## intermetallic Ca3Zn3Cd in Imm2
PET-MAD-S 1.6 (machine-learned potential) results
compression modulus: 35 GPa

## Nb8Mo6IrRu in Fmmm
PET-OMAD-S (machine-learned potential) results
compression modulus: 214 GPa

## Ir2Co3 in I4/mmm
DFT (r2SCAN) results
remark: doubtful
compression modulus: 264 GPa

## intermetallic Co8Mn3AlGa4 in Pm-3m
SevenNet-0 (machine-learned potential) results
compression modulus: 189 GPa

## CaMgTi4O8 (calcium magnesium titanium oxide) in Amm2
DFT-PBEsol results
compression modulus: 199 GPa

## ScTi2Zn6 in P6/mmm
DFT-PBEsol results
compression modulus: 106 GPa

## ordered Cs0.5Rb0.5SrSb in P4mm
DFT (r2SCAN) results
compression modulus: 16 GPa

## intermetallic Ti5Pd in P4/mmm
PET-OMat-S (machine-learned potential) results
compression modulus: 114 GPa

## MgLaSn in Fmmm
hybrid DFT (HSE06) results
compression modulus: 53 GPa

## intermetallic La3Pt4Ga4 in Immm
DFT-PBEsol results
compression modulus: 109 GPa

## Ni3Cu2Al5 in Cmmm
PET-OMat-S (machine-learned potential) results
compression modulus: 141 GPa

## CdHgSe2 in Cm
DFT-PBEsol results
compression modulus: 52 GPa

## BaCaAsP in P3m1
DFT (r2SCAN) results
compression modulus: 44 GPa

## Zr3Pt2AuAl3 in P-62m
DFT-PBEsol results
compression modulus: 158 GPa

## Rb2SiH5F in I4mm
PET-MAD-S 1.6+D3(BJ) (machine-learned potential) results
compression modulus: 20 GPa

## ScFeRuCP in Cmc21
PET-OMat-S (machine-learned potential) results
compression modulus: 199 GPa

## Al4NPAs2 in Pmm2
GFN1-xTB (tight binding) results
compression modulus: 71 GPa

## LaRuIrB2 (lanthanum ruthenium iridium boride) in I-4m2
PET-OMat-S (machine-learned potential) results
compression modulus: 126 GPa

## ZrSn3S8 (zirconium tin sulfide) in P3m1
PET-MAD-S 1.6+D3(BJ) (machine-learned potential) results
compression modulus: 38 GPa

## Ga5As4Sb in I-4m2
SevenNet-0 (machine-learned potential) results
compression modulus: 52 GPa

## In4S3Se3 in C2
DFT-PBEsol results
compression modulus: 71 GPa

## intermetallic Ta3V3RhNi in R3
DFT-PBEsol results
compression modulus: 225 GPa

## intermetallic MnCo3Pt7Ni5 in Imm2
DFT-PBEsol results
compression modulus: 236 GPa

## Sr5N2SeS in Cm
PET-MAD-S 1.6 (machine-learned potential) results
compression modulus: 49 GPa

## intermetallic VW3Rh8 in C2/m
DFT-PBEsol results
remark: doubtful: it relaxed to a cell whose proportions differ from the given one's by over 8%
compression modulus: 285 GPa

## intermetallic WNi2Pt4Cu5 in Cm
SevenNet-l3i5 (machine-learned potential) results
remark: doubtful: it relaxed to a cell whose proportions differ from the given one's by over 8%
compression modulus: 190 GPa

## ordered TaPtAl0.5In0.5 in P-4m2
hybrid DFT (HSE06) results
compression modulus: 186 GPa

## BiTeS2O in P4/nmm
MACE-MPA-0 (machine-learned potential) results
compression modulus: 52 GPa

## IrInO4 (iridium indium oxide) in I41md
DFT-PBEsol results
compression modulus: 209 GPa

## Na2PbI4 (sodium lead iodide) in Cmmm
PET-OMat-S (machine-learned potential) results
compression modulus: 9 GPa

## NbSe2H in R3m
r2SCAN+D3(BJ) results
compression modulus: 54 GPa

## intermetallic TiTaMn in I4mm
DFT-PBEsol results
compression modulus: 195 GPa